Calculated properties

According to HSE06+D3(BJ), a sheet of AuGaBrI3 (P1) (1 layer) (remark: doubtful) has a valence band maximum below the vacuum level of 6.9 eV.
At the HISS+SOC level, a sheet of CaBiBS4 (C2/m) (2 layers) shows a valence band maximum below the vacuum level of 6.9 eV.
At the r2SCAN+D3(BJ)-ATM level, the (100) surface of InP (P42/mnm) (10.8 Å film) shows a valence band maximum below the vacuum level of 5.5 eV. Experiment gives InP (F-43m) an ionisation energy of 5.65 eV ((100) face, cleaned and annealed surface, UV photoemission).
At the HISS level, a sheet of PbMnBr4 (P2/m) (1 layer) shows a valence band maximum below the vacuum level of 7.6 eV.
According to hybrid DFT (HSE06), a (100)-oriented surface of Mg4MnSTe4 (I-4, #82) (d_slab = 14.7 Å) has a valence band maximum below the vacuum level of 5.6 eV.
At the DFT-LDA level, the (11-20) surface of Rb3OI (P63/mmc) (7.7 Å film) shows a valence band maximum below the vacuum level of 2.7 eV.
According to HISS+SOC, a sheet of Tl2ZrBr6 (R-3) (3 layers) has a valence band maximum below the vacuum level of 7.7 eV.
At the DFT (r2SCAN) level, a sheet of In3Ga5Se4S4 (Pm) (2 layers) (remark: doubtful) shows a valence band maximum below the vacuum level of 5.8 eV.